compound	space group	system	theory	remark	isotropic ²⁹Si hyperfine coupling a [MHz]	axial ²⁹Si hyperfine coupling b (A∥ = a + 2b) [MHz]
diamond cubic elemental silicon	Fd-3m, cubic	B_Si-Feᵢ associate, charge +1, spin 2, about Cs symmetry, nucleus: Si with 1 B at 2.10 Å and 3 Si at 2.39 Å, 4.27 Å from the atom with the most spin	hybrid DFT (HSE06)	the isotropic part lacks core polarization	-9.79	-1.23